Within r2SCAN+rVV10, a surface Ta atom (bonded to 5 N, and to O of the adsorbate; 0.5 Å below the adsorbate-free surface's top heavy atom; one of 2 alike) beside the adsorbed product of the step MoO2Cl2 → MoO2Cl* + Cl* on bare cubic TaN(100), distorted (coverage 0.65 per nm²) (remark: the thin slab distorts; the surface is metastable, as it has a lower form; the program warned about the relaxation's electronic state; the product may have lower forms) is found to have a shortest Ta–N bond length of 2.16 Å, a maximum bond distance r_max(Ta–N) of 2.33 Å and a Ta(surface)-O(adsorbate) bond distance of 1.92 Å.